Simulation summary

orthorhombic cadmium beryllium selenide (CdBeSe2) in Pmn2_1, orthorhombic by DFT-r2SCAN -> formation energy relative to the convex hull 57 meV atom⁻¹, crystal binding energy relative to isolated atoms 3.28 eV atom⁻¹, mass per unit volume 5.21 g/cm3
rhombohedral thallium thulium indium chloride (TlTmIn2Cl6) in R-3, rhombohedral by r2SCAN+rVV10 shifted to the HSE06 gap (remark: 4f levels left out) -> threshold energy for direct absorption of 1 per micrometer 3.77 eV, calculated energy difference ΔE (absorption onset minus band gap) 0.13 eV, threshold energy for direct absorption of 10 per micrometer 4.25 eV, absorption coefficient at 589 nm from direct transitions 0.00 per μm, maximum theoretical PV efficiency for a 0.5-micrometer-thick absorber (direct absorption only) 0.4 %
tetragonal Zn-Ga-Al compound ZnGa4Al15 in P4/mmm, tetragonal by DFT-r2SCAN -> plasma energy 10.61 eV, root-mean-square Fermi velocity 13.8 ×10⁵ m/s, figure of merit ρ_0λ 6.40 ×10⁻¹⁶ Ω m², lowest Drude plasma frequency 10.18 eV, ω_p,max 10.82 eV, product of resistivity and electron mean free path along the most favourable axis 6.10 ×10⁻¹⁶ Ω m²
K3Ta2AsS11 in Cc by DFT-r2SCAN -> 3p orbital population per K atom (occupied states) 6.0, potassium 3p band centre (filled states only, valence band top at zero) -13.19 eV, 5d orbital population per Ta atom (occupied states) 3.7, 4s orbital population per As atom (occupied states) 1.7, arsenic 4s band centre (filled states only, valence band top at zero) -10.45 eV, 4p orbital population per As atom (occupied states) 2.8
tetragonal lanthanum scandium gallium oxide (La2Sc2Ga2O) in I4/mmm, tetragonal by DFT-r2SCAN -> atomic volume 22.5 Å³/atom
orthorhombic Mo-Co-Pt compound Mo2CoPt in Pmmm, orthorhombic by DFT-r2SCAN -> Mo–Mo nearest-neighbor distance 2.50 Å, first-neighbor distance r(Mo–Co) 2.68 Å, Pt–Pt nearest-neighbor distance 2.70 Å
Na3LiSe2 in P-4m2 by DFT-r2SCAN -> first-neighbor distance r(Li–Se) 2.82 Å, first-neighbor distance r(Na–Se) 2.82 Å
BaSr3Ag4 in Pm by DFT-r2SCAN -> 46 component of the elastic stiffness tensor in Voigt notation -0.4 GPa